At the Stillinger-Weber (force field) level, Zn3SSeTe (space group Imm2) shows a min. optical phonon freq. at Γ (imag. as negative) of 88.57 cm⁻¹.
According to r2SCAN+SOC, a substitutional Cd impurity at the Al site (site 1 of 2) in WRu4Al3 (space group I4/mmm) (on 1 of 12 sublattice sites) has a density of states within about 0.4 eV of the Fermi energy of 0.401 states/eV per atom.
At the HSEsol level, the (110) Sc3Zn2In surface (space group P4/mmm) (11.7 Å slab) shows a workfunction of 4.0 eV.
At the DFT-HSE06 level, the (11-20) K2Na2HgAs2 surface (space group R-3m) (5.3 Å slab) shows a calculated energy band gap of 1.3 eV.
According to DFT-PBEsol, the (11-20) surface of AgCu2 (space group P-3m1) (6.7 Å film) has a surface energy per unit area of 1.4 J/m².
At the HSE06+D3 level, a 2D form of In2TeSe (space group P63mc) (2 ML) (remark: doubtful) shows an E_vac − E_CBM of 4.6 eV.
According to DFT-r2SCAN, Zn2AgF5 (space group Cmcm) has an E_f of -2.2 eV atom⁻¹.
According to SCAN+rVV10, Zr5C4N (space group Immm) (remark: doubtful: it includes the strain energy of another functional's geometry) has an E_f of -1.3 eV atom⁻¹.